Computed values

At the r2SCAN+rVV10 level, Rb2UTe3 (space group C2/m) shows a magnetic moment of 0.00 μ_B/atom. According to r2SCAN+rVV10, C10H12CdCl2CuN4O7 (space group P-1) has an energy offset ΔE to the next same-spin valence band of 0.01 eV and a magnitude of the VBM offset between spin channels of 0.17 eV. According to r2SCAN meta-GGA, Sc3Pd7 (space group C2/m) has a Sc-3d N(EF) per eV per Sc atom of 0.46 and a Pd-4d N(EF) per eV per Pd atom of 0.11. At the r2SCAN+U shifted to the HSE06 gap level, Ga₂TiF₈ (space group C2/m) shows a direct-transition absorption onset at α = 1 × 10⁴ cm⁻¹ of 3.18 eV, a calculated absorption onset energy minus bandgap of 0.00 eV, a direct-transition absorption onset at α = 10 × 10⁴ cm⁻¹ of 3.26 eV, an absorption coefficient at 589 nm from direct transitions of 0.00 per μm and an ideal solar conversion efficiency of a 0.5 micron thick PV cell without phonon-assisted absorption of 2.9 %. According to r2SCAN meta-GGA, SrZn2WN4 (space group I-42m) has an effective mass of conduction electrons within the a–b plane of 1.2 m_0 and an electron effective mass along c of 0.41 m_0. At the r2SCAN+rVV10 level, Au3Sn2Sb2 (space group C2/m) shows a 5d orbital population per Au atom (occupied states) of 9.6, a centre of gravity of the occupied Au 5d states with respect to the Fermi energy of -5.22 eV, a 5s orbital population per Sn atom (occupied states) of 1.8, a centre of gravity of the occupied Sn 5s states with respect to the Fermi energy of -7.00 eV, a 5p orbital population per Sn atom (occupied states) of 2.5 and a centre of gravity of the occupied Sn 5p states with respect to the Fermi energy of -3.37 eV. According to r2SCAN meta-GGA, Pd3PtCu3 (space group R-3) has a 4d orbital population per Pd atom (occupied states) of 9.4, a centre of gravity of the occupied Pd 4d states with respect to the Fermi energy of -2.65 eV, a 5d orbital population per Pt atom (occupied states) of 9.1, a centre of gravity of the occupied Pt 5d states with respect to the Fermi energy of -2.97 eV, a 3d orbital population per Cu atom (occupied states) of 9.8 and a centre of gravity of the occupied Cu 3d states with respect to the Fermi energy of -2.28 eV. According to r2SCAN meta-GGA, SrNi₂Si (space group Pmmn) has a C44 of 18.2 GPa, a C55 of 12.7 GPa and a C66 of 61.0 GPa.